Simulation summary

Q: What does r2SCAN meta-GGA give for a Ga atom (bonded to 4 O; 3.97 Å from the defect) at an O vacancy holding one H (charge +1; as H on metal; the missing O was bonded to 2 In and 1 Ga; nearest metals In at 2.1 Å, In at 2.1 Å, Ga at 2.8 Å, Zn at 3.7 Å and Ga at 3.9 Å) in amorphous oxide with a metal composition of In:Ga:Zn = 2:1:1 (remark: not checked against measurements; a learned potential made the glass; includes a lasting rearrangement of the glass; without the cell's charged background, about 0.2 eV higher per unit of positive charge; with the core hole its sign may differ)?
A: The initial-state contribution to the Ga 1s binding energy shift from the average over Ga atoms in the defect-free film is 0.20 eV and the initial-state chemical shift of the Ga 1s XPS binding energy from the same atom's defect-free value is 0.03 eV.

Q: What does HSE06 hybrid DFT give for Al replacing Hf in baddeleyite-type hafnia (ground-state structure at each charge state q) (remark: not checked against measurements)?
A: The ΔE_f (q = -1, E_F = E_VBM) at a hydrostatic volume change ΔV/V_0 = -1.5% is -76 meV, the ΔE_f (q = -1, E_F = E_VBM) at a hydrostatic volume change ΔV/V_0 = +1.5% is 92 meV, the ΔE_form (-2% biaxial strain, (001) plane, q = -1, E_F at VBM) is -292 meV, the ΔE_form (+2% biaxial strain, (001) plane, q = -1, E_F at VBM) is 249 meV, the ΔE^f (q = -1, E_F = E_v, σ ∥ [100], ε = -1%) is 5 meV and the ΔE^f (q = -1, E_F = E_v, σ ∥ [100], ε = +1%) is 0 meV.

Task: estimate the HSE06-D3(BJ) on r2SCAN+rVV10 geometries result for an antiparallel bilayer of SnS2 on ZrS2 in AbC CbA stacking (sites labeled bottom to top, uppercase for anions and lowercase for cations, strained to the same lattice parameter) (remark: not checked against measurements).
Answer: ΔV (top vacuum − bottom vacuum) 63.5 mV

Task: estimate the r2SCAN+rVV10 result for the band of the rock of CH3 bonded to C (mixed with the C-C stretch of CH2 bonded to C and Si; skeletal bend at Si bonded to C and three O; the lower in wavenumber of 2 such; one mode per cell) at the reacting site after the step O-H* + Si(nPr)(OMe)3 → O-Si(nPr)(OMe)2* + MeOH on amorphous SiO2 surface carrying 4.1 × 10¹⁴ OH/cm² (A_cell = 1.5 nm²) (remark: such values missed their lab check in r2SCAN+rVV10; one small patch, and a learned potential made the glass; the product may have lower forms).
Answer: wave number (harmonic) 911 1/cm and harmonic frequency with H replaced by D 721 1/cm